Formula; System; Functional; Remark; Result
bare C54-TiSi2(001); "N atom (in C9H24N3Ti; bonded to 2 C and Ti, and to Ti of the surface) of reacted Ti(NEtMe)4 (split into C9H24N3Ti (on Si and Ti) and C3H8N (on Ti)), coverage 0.64 per nm²"; RPBE ΔSCF on r²SCAN+rVV10 geometries; "not checked against measurements; the thin slab distorts; the surface is metastable, as it has a lower form; other products may be lower"; core-level N 1s binding-energy shift (relative to N bonded to 2 C and Ti in gaseous Ti(NEtMe)4, after adding the adsorbate-free surface's work function) -0.61 eV
AlN; yttrium-hydrogen pair (Y_Al–H_i), charge +1, atom: N with 1 H at 1.02 Å, 3 Al at 1.95 to 1.98 Å and 1 Y at 2.21 Å, 1.0 Å from the defect; r²SCAN ΔSCF; such values missed their lab check; "ΔE_B(N 1s) relative to the perfect crystal 1.97 eV; initial-state term of ΔE_B(N 1s) (defective minus perfect crystal) 1.80 eV; ΔE_B(N 1s) due to final-state effects (vs. the pristine host) 0.17 eV"
β-Si3N4(0001) (6.0 NH2/nm², 6.0 NH/nm²); "N atom (in C7H14HfN3; bonded to 2 C and Hf; accepting an H bond from N) of the adsorbed product of the step N-Hf(C5H5)(NMe2)2* + N2H4 → N-Hf(C5H5)(NMe2)(NHNH2)* + HNMe2 (earlier: HfCp(NMe2)3 binds at N-H and loses NMe2 as HNMe2), coverage 0.67 per nm²"; HSE06 ΔSCF on r²SCAN+rVV10 geometries; "not checked against measurements; the product may have lower forms"; core-level N 1s binding-energy shift relative to N bonded to 2 C and Hf in gaseous HfCp(NMe2)3, a mean over 3 such atoms -1.21 eV
Al2SiO5 layer on the (0001) surface of GaN; "N atom (bonded to 3 Ga at 1.90 to 1.92 Å and 1 Al at 2.06 Å; 3.3 Å from the defect's centre; 1.0 Å into the GaN from the interface at the N face (000-1) of GaN) at an N dangling bond (backed by three Ga) with S in place of the N (charge 0; 0.6 Å into the GaN from the interface at the N face (000-1) of GaN) in a stack"; HSE06 ΔSCF; "atoms' shifts narrowly missed their lab check; one small model of the interface"; N 1s XPS chemical shift relative to the average binding energy inside defect-free GaN -0.66 eV
bare (0001)-oriented ruthenium surface; "N atom (bonded to 2 C and Ta; one of 2 alike) of intact adsorbed Ta(NMe2)5, coverage 0.99 per nm²"; r²SCAN ΔSCF on r²SCAN+rVV10 geometries; "not checked against measurements; at best metastable, as a reacted form is lower; the hole is probably overscreened in this small cell; a charge-transfer final state, so the main line may lie higher"; "core-level N 1s binding-energy shift (relative to N bonded to 2 C and Ta in gaseous Ta(NMe2)5, a mean over 5 such atoms, after adding the adsorbate-free surface's work function) -0.05 eV; final-state (screening) part of the N 1s shift (relative to N bonded to 2 C and Ta in gaseous Ta(NMe2)5, a mean over 5 such atoms, after adding the adsorbate-free surface's work function) -1.76 eV"
amorphous HfO2 with 6.7 OH per nm²; "N atom (bonded to 2 C and Al; accepting an H bond from O) of intact adsorbed Al(NMe2)3, coverage 0.84 per nm²"; r²SCAN ΔSCF on r²SCAN+rVV10 geometries; "not checked against measurements; one small patch, and a learned potential made the glass; at best metastable, as a reacted form is lower"; "N 1s core-level shift (CLS) with respect to nitrogen bonded to 2 C and one Al in the free tris(dimethylamido)aluminium molecule -0.58 eV; initial-state part of the N 1s shift (relative to N bonded to 2 C and Al in gaseous Al(NMe2)3) 0.41 eV; final-state (screening) part of the N 1s shift (relative to N bonded to 2 C and Al in gaseous Al(NMe2)3) -0.99 eV"
h-BN; silicon-vacancy pair (Si_B–V_B), at the measured lattice, charge 0, atom: N with 2 N at 1.40 to 1.46 Å and 1 Si at 1.85 Å, part of the defect; r²SCAN ΔSCF; such values missed their lab check; "ΔE_B(N 1s) relative to the perfect crystal 1.87 eV; initial-state term of ΔE_B(N 1s) (defective minus perfect crystal) 2.77 eV; ΔE_B(N 1s) due to final-state effects (vs. the pristine host) -0.90 eV"
bare (110)-oriented tantalum surface; "N atom (in C6H18N3Ti; bonded to 2 C and Ti, and to Ta of the surface; one of 2 alike) of the adsorbed product of the step Ti(NMe2)4 → Ti(NMe2)3* + NMe2*, coverage 0.81 per nm²"; RPBE ΔSCF on r²SCAN+rVV10 geometries; "not checked against measurements; the product may have lower forms"; N 1s BE shift vs. N bonded to 2 C and Ti in Ti(NMe2)4(g) (adsorbate-free surface WF added) 0.49 eV
SiO2 (amorphous, 4.1 surface OH per nm²); "N atom (in C6H18N3Sn; bonded to 2 C and Sn; one of 3 alike) of the adsorbed product of the step O-H* + Sn(NMe2)4 → O-Sn(NMe2)3* + HNMe2, coverage 0.69 per nm²"; PBEsol ΔSCF on r²SCAN+rVV10 geometries; "not checked against measurements; one small patch, and a learned potential made the glass; the surface is metastable, as it has a lower form; the product may have lower forms"; nitrogen 1s binding energy minus that of nitrogen bonded to 2 carbon atoms and one tin atom in gaseous Sn(NMe2)4 0.57 eV
GaN; interstitial ruthenium atom, charge 0, atom: N with 1 Ru at 1.82 Å and 2 Ga at 1.85 to 1.92 Å, 1.8 Å from the defect; HSE06 ΔSCF on r²SCAN geometries; "such values missed their lab check; the ground state's spin is unsure"; ΔE_B(N 1s) relative to the perfect crystal -0.73 eV
orthorhombic Hf0.5Zr0.5O2 capacitor with TiN(111) electrodes and an excess of 5.6 oxygen atoms per nm²; "N atom (bonded to 1 Si at 1.86 Å and 5 Ti at 2.10 to 2.45 Å; bonded to the added Si; 0.9 Å into the electrode from the electrode's outer plane that the polarization points towards) at Si on Ti's site (in the electrode's outer plane that the polarization points towards) in a stack"; LAK ΔSCF on r²SCAN geometries; "atoms' shifts narrowly missed their lab check; one small model of the interface; the oxide has a head-to-head domain wall"; ΔE_B(N 1s) relative to the same atom in the defect-free system -0.10 eV
bare hexagonal La2O3(0001); N atom (bonded to 2 C, and to La of the surface) of intact adsorbed pyridine, coverage 0.83 per nm²; PBEsol ΔSCF on r²SCAN+rVV10 geometries; "not checked against measurements; a little less sure, as it converged slowly"; nitrogen 1s core-level binding energy shift relative to N with 2 C neighbours in gaseous pyridine -0.39 eV
TiO2(001) (anatase, hydroxylated, terminal OH at 4.7 nm⁻²); "N atom (in C4H12NSi; bonded to 2 C and Si) of the adsorbed product of the step O-H* + SiH2(NEt2)2 → O-SiH2(NEt2)* + HNEt2, coverage 0.78 per nm²"; HSE06 ΔSCF on r²SCAN+rVV10 geometries; "not checked against measurements; the real surface's full reconstruction is left out; the product may have lower forms"; N 1s ΔE_B vs. gas-phase BDEAS N bonded to 2 C and Si -0.17 eV
amorphous Al2O3 with 7.2 OH per nm²; "N atom (bonded to 2 H and C, and to Al of the surface; donating an H bond to O) of intact adsorbed (3-aminopropyl)triethoxysilane, coverage 0.45 per nm²"; r²SCAN ΔSCF on r²SCAN+rVV10 geometries; "not checked against measurements; one small patch, and a learned potential made the glass; the surface is metastable, as it has a lower form"; "core-level N 1s binding-energy shift (relative to N bonded to 2 H and C in gaseous APTES) 0.67 eV; initial-state part of the N 1s shift (relative to N bonded to 2 H and C in gaseous APTES) 1.76 eV; final-state (screening) part of the N 1s shift (relative to N bonded to 2 H and C in gaseous APTES) -1.09 eV"
bare (010) face of beta-Ga2O3; "N atom (in C6H16NSi; bonded to 2 C and Si, and to Ga of the surface) of reacted SiH3(NiPr2) (split into C6H16NSi (on Ga and O) and H (on Ga)), coverage 0.73 per nm²"; HSE06 ΔSCF on r²SCAN+rVV10 geometries; "not checked against measurements; the surface is metastable, as it has a lower form; other products may be lower"; N 1s core-level shift (CLS) referenced to N coordinated by 2 C and Si in gas-phase SiH3(NiPr2) 0.92 eV
bare NiSi(010), in the setting Pnma, whose b is the shortest axis; "N atom (in C2H6N; bonded to 2 C, and to Si of the surface) of reacted Sn(NMe2)4 (split into C6H18N3Sn (on Ni and Si) and C2H6N (on Si)), coverage 0.44 per nm²"; RPBE ΔSCF on r²SCAN+rVV10 geometries; "not checked against measurements; the thin slab distorts; the surface is metastable, as it has a lower form; other products may be lower"; vacuum-referenced N 1s binding-energy shift (using the adsorbate-free surface work function) relative to N bonded to 2 C and Sn in gaseous Sn(NMe2)4 -0.52 eV
wurtzite ZnO(10-10) face after fluorination to 11.9 F atoms per nm²; N atom (bonded to 2 C and Si, and to Zn of the surface) of intact adsorbed SiMe2(NMe2)2, coverage 0.75 per nm²; r²SCAN ΔSCF on r²SCAN+rVV10 geometries; "not checked against measurements; the surface is metastable, as it has a lower form; a bond of the surface opens"; "N 1s photoemission peak shift on the binding-energy scale, taking N coordinated to 2 C and one Si in vapor-phase SiMe2(NMe2)2 as zero 1.95 eV; initial-state contribution to the N 1s core-level shift relative to N bonded to 2 C and Si in gas-phase SiMe2(NMe2)2 3.06 eV; N 1s final-state shift referenced to N bonded to 2 C and Si in the free Me2Si(NMe2)2 molecule -1.11 eV"
SiO2 over Si3N4 (model #2); "N atom (bonded to 4 Si at 1.80 to 2.03 Å; 2.0 Å from the defect's centre; 5.5 Å into the amorphous Si3N4 from the other interface) at a Si dangling bond (backed by three N) (charge +1; 6.4 Å into the amorphous Si3N4 from the interface) in a stack"; r²SCAN ΔSCF on HSE06 geometries; "atoms' shifts narrowly missed their lab check; one small model of the interface"; ΔE_B(N 1s) relative to the same atom in the defect-free system 1.65 eV
clean (100)-oriented TiN surface; "N atom (in C4H10N; bonded to H and C, and to Ti of the surface) of the adsorbed product of the step SiH2(NHtBu)2 → SiH2(NHtBu)* + NHtBu*, coverage 0.86 per nm²"; PBEsol ΔSCF on r²SCAN+rVV10 geometries; "not checked against measurements; the program warned about the relaxation's electronic state; the product may have lower forms; the hole is probably overscreened in this small cell"; core-level N 1s binding-energy shift (relative to N bonded to H, C and Si in gaseous SiH2(NHtBu)2, after adding the adsorbate-free surface's work function) -3.04 eV
bare CoSi2(111), ending in a Si-Co-Si trilayer; N atom (bonded to 2 N, and to Co of the surface) of intact adsorbed benzotriazole, coverage 0.91 per nm²; RPBE ΔSCF on r²SCAN+rVV10 geometries; not checked against measurements; core-level N 1s binding-energy shift (relative to N bonded to 2 N in gaseous benzotriazole, after adding the adsorbate-free surface's work function) -0.45 eV
bare (100)-oriented copper surface; "N atom (in H3N2; bonded to H and N, and to 2 Cu of the surface) of the adsorbed product of the step N2H4 → NHNH2* + H* (N2H4 dissociates at a bond to H), coverage 0.99 per nm²"; PBEsol ΔSCF on r²SCAN+rVV10 geometries; "not checked against measurements; the product may have lower forms"; work-function-corrected N 1s BE shift (adsorbate-free surface Φ added) relative to N bonded to 2 H and N in gas-phase N2H4 -2.46 eV
gaseous nitrous oxide (N2O); N atom (bonded to N and O), isolated molecule; CCSD(T) with a fixed core hole on r²SCAN+rVV10 geometries; less sure, as its T1 diagnostic is high; N 1s BE shift from N with 3 bonded H neighbors in NH3 vapor 7.15 eV
Si3N4 on the polar planes of Al0.25Ga0.75N; "N atom (bonded to 1 H at 1.02 Å and 2 Si at 1.69 to 1.72 Å; 2.8 Å from the defect's centre; 2.8 Å into the amorphous Si3N4 from the interface at the metal face (0001) of Al0.25Ga0.75N) at an N dangling bond (backed by two Si and one Ga) (charge -1; 1.1 Å into the amorphous Si3N4 from the interface at the metal face (0001) of Al0.25Ga0.75N) in a stack"; r²SCAN ΔSCF on HSE06 geometries; "atoms' shifts narrowly missed their lab check; one small model of the interface"; ΔE_B(N 1s) relative to the same atom in the defect-free system -0.79 eV
Ta2O5 (amorphous, 4.7 surface OH per nm²); "N atom (in C9H24N3Zr; bonded to 2 C and Zr; N-C 1.45 to 1.46 Å, N-Zr 2.07 Å) of the adsorbed product of the step O-H* + Zr(NEtMe)4 → O-Zr(NEtMe)3* + HNEtMe, coverage 0.79 per nm²"; HSE06 ΔSCF on r²SCAN+rVV10 geometries; "not checked against measurements; one small patch, and a learned potential made the glass; the surface is metastable, as it has a lower form; the product may have lower forms"; N 1s core-level shift with respect to N bound to 2 C and Zr in gaseous Zr(NEtMe)4 -0.66 eV